Simulation summary

With r2SCAN meta-GGA, we obtain for IrNi2 (space group Cmcm) a volume of 12.0 Å³/atom.